r²SCAN run on triclinic Pb₂ZnBeSb₂As₂ (No. 1) finished: calculated band gap E_g = 0.0 eV
PET-OMAD-S (machine-learned potential) run on cubic WVNbTi (No. 216), ε_biax = +1.5% in the (001) plane finished: lowest zone-center optical phonon frequency (negative if imaginary) = 144.3 1/cm
PET-OMAD-S (machine-learned potential) run on hexagonal Zn₆CdZr₂ (No. 191) finished: average volume per atom = 16 Å³/atom
SevenNet-l3i5 (machine-learned potential) run on AlB2-type ZrB2 (P6/mmm), -2.4% uniaxial strain along [1-100] finished: energy relative to the unstrained structure = 7.354 meV per atom, uniaxial stress σ (positive in tension) = -9.537 GPa